DFT results

Valence-band holes in IrP2 (P2_1/c) was studied in r2SCAN + SOC (remark: The undoped crystal's own electrons and holes change the coefficient by 10 μV/K or more up to 10¹⁹ per cm³ at 900 K, and the second set's often at heavier doping and lower temperature too. Those values hang on the gap, and on giving electrons and holes the same relaxation time. r2SCAN usually makes a gap too narrow. HSE06 gives these bands a gap of 1.17 eV), where its maximum power factor per unit relaxation time (PF/τ) at 300 K equals 19 ×10¹⁰ W/(m K² s), its maximum power factor per unit relaxation time (PF/τ) at 600 K equals 51 ×10¹⁰ W/(m K² s) and its maximum power factor per unit relaxation time (PF/τ) at 900 K equals 79 ×10¹⁰ W/(m K² s).
Valence-band holes in Ba3Bi2O6 (I4/mmm) was studied in HSE06 + SOC, where its maximum power factor per unit relaxation time (PF/τ) at 300 K equals 5.7 ×10¹⁰ W/(m K² s), its maximum power factor per unit relaxation time (PF/τ) at 600 K equals 11 ×10¹⁰ W/(m K² s) and its maximum power factor per unit relaxation time (PF/τ) at 900 K equals 15 ×10¹⁰ W/(m K² s).
Electrons in La3ZnAlS7 (P63) was studied in HSE06 + SOC, where its maximum power factor per unit relaxation time (PF/τ) at 300 K equals 10 ×10¹⁰ W/(m K² s), its maximum power factor per unit relaxation time (PF/τ) at 600 K equals 17 ×10¹⁰ W/(m K² s) and its maximum power factor per unit relaxation time (PF/τ) at 900 K equals 21 ×10¹⁰ W/(m K² s).
Valence-band holes in RbGeBr3 (Pna2_1) was studied in r2SCAN + SOC, where its maximum power factor per unit relaxation time (PF/τ) at 300 K equals 2.3 ×10¹⁰ W/(m K² s), its maximum power factor per unit relaxation time (PF/τ) at 600 K equals 6.1 ×10¹⁰ W/(m K² s) and its maximum power factor per unit relaxation time (PF/τ) at 900 K equals 11 ×10¹⁰ W/(m K² s).
Within r2SCAN + SOC, electrons in Ba4Zr3O10 (I4/mmm) is found to have a peak relaxation-time-normalized power factor at 600 K with S at least 100 μV K⁻¹ in absolute value of 14 ×10¹⁰ W/(m K² s).
Within HSE06 + SOC, mobile electrons in GeRuS (Pmn2_1) is found to have a peak relaxation-time-normalized power factor at 300 K with S at least 100 μV K⁻¹ in absolute value of 7.6 ×10¹⁰ W/(m K² s).
Valence-band holes in BaGe2O5 (Cmce) was studied in r2SCAN + SOC, where its maximum power factor per unit relaxation time (PF/τ) at 300 K equals 11 ×10¹⁰ W/(m K² s), its maximum power factor per unit relaxation time (PF/τ) at 600 K equals 17 ×10¹⁰ W/(m K² s) and its maximum power factor per unit relaxation time (PF/τ) at 900 K equals 24 ×10¹⁰ W/(m K² s).
Within r2SCAN + SOC, holes in Ag2ZnSiO4 (I-4) (remark: The undoped crystal's own electrons and holes change the coefficient by 10 μV/K or more up to 10¹⁸ per cm³ at 600 K and up to 10¹⁹ at 900 K, and the second set's often at heavier doping and lower temperature too. Those values, of which some even have their sign reversed, hang on the gap, and on giving electrons and holes the same relaxation time. r2SCAN usually makes a gap too narrow. HSE06 gives these bands a gap of 2.06 eV) is found to have a maximum power factor per unit relaxation time (PF/τ) at 300 K of 26 ×10¹⁰ W/(m K² s), a maximum power factor per unit relaxation time (PF/τ) at 600 K of 33 ×10¹⁰ W/(m K² s) and a maximum power factor per unit relaxation time (PF/τ) at 900 K of 33 ×10¹⁰ W/(m K² s).
Electrons in Cu3PSe3S (Cm) was studied in HSE06 + SOC, where its maximum power factor per unit relaxation time (PF/τ) at 300 K equals 5.1 ×10¹⁰ W/(m K² s), its maximum power factor per unit relaxation time (PF/τ) at 600 K equals 18 ×10¹⁰ W/(m K² s) and its maximum power factor per unit relaxation time (PF/τ) at 900 K equals 35 ×10¹⁰ W/(m K² s).
Electrons in CsK2PdF5 (P4/mbm) was studied in HSE06 + SOC (remark: The electrons are so heavy that they may hop rather than move in bands, which the calculation assumes), where its maximum power factor per unit relaxation time (PF/τ) at 300 K equals 5.8 ×10¹⁰ W/(m K² s), its maximum power factor per unit relaxation time (PF/τ) at 600 K equals 3.6 ×10¹⁰ W/(m K² s) and its maximum power factor per unit relaxation time (PF/τ) at 900 K equals 2.5 ×10¹⁰ W/(m K² s).
Valence-band holes in Y(SeO4)F (C2/m) was studied in r2SCAN + SOC (remark: The holes are so heavy that they may hop rather than move in bands, which the calculation assumes), where its maximum power factor per unit relaxation time (PF/τ) at 300 K equals 11 ×10¹⁰ W/(m K² s), its maximum power factor per unit relaxation time (PF/τ) at 600 K equals 11 ×10¹⁰ W/(m K² s) and its maximum power factor per unit relaxation time (PF/τ) at 900 K equals 12 ×10¹⁰ W/(m K² s).
Within HSE06 + SOC, electrons in Zn2Ge2AsP3 (C2) is found to have a maximum power factor per unit relaxation time (PF/τ) at 300 K of 21 ×10¹⁰ W/(m K² s), a maximum power factor per unit relaxation time (PF/τ) at 600 K of 70 ×10¹⁰ W/(m K² s) and a maximum power factor per unit relaxation time (PF/τ) at 900 K of 120 ×10¹⁰ W/(m K² s).
Within HSE06 + SOC, valence-band holes in Na2MgB4N4H20 (I4_1/a) (remark: The holes are so heavy that they may hop rather than move in bands, which the calculation assumes) is found to have a maximum power factor per unit relaxation time (PF/τ) at 300 K of 11 ×10¹⁰ W/(m K² s), a maximum power factor per unit relaxation time (PF/τ) at 600 K of 14 ×10¹⁰ W/(m K² s) and a maximum power factor per unit relaxation time (PF/τ) at 900 K of 13 ×10¹⁰ W/(m K² s).
Valence-band holes in Zn3O(SO4)2 (Cmcm) was studied in r2SCAN + SOC, where its maximum power factor per unit relaxation time (PF/τ) at 300 K equals 6.2 ×10¹⁰ W/(m K² s), its maximum power factor per unit relaxation time (PF/τ) at 600 K equals 10 ×10¹⁰ W/(m K² s) and its maximum power factor per unit relaxation time (PF/τ) at 900 K equals 12 ×10¹⁰ W/(m K² s).
Within HSE06 + SOC, holes in BaTe (Pm-3m) is found to have a maximum power factor per unit relaxation time (PF/τ) at 300 K of 13 ×10¹⁰ W/(m K² s), a maximum power factor per unit relaxation time (PF/τ) at 600 K of 44 ×10¹⁰ W/(m K² s) and a maximum power factor per unit relaxation time (PF/τ) at 900 K of 86 ×10¹⁰ W/(m K² s).
Electrons in Li4SrP2 (R-3m) was studied in HSE06 + SOC, where its maximum power factor per unit relaxation time (PF/τ) at 300 K equals 13 ×10¹⁰ W/(m K² s), its maximum power factor per unit relaxation time (PF/τ) at 600 K equals 36 ×10¹⁰ W/(m K² s) and its maximum power factor per unit relaxation time (PF/τ) at 900 K equals 63 ×10¹⁰ W/(m K² s).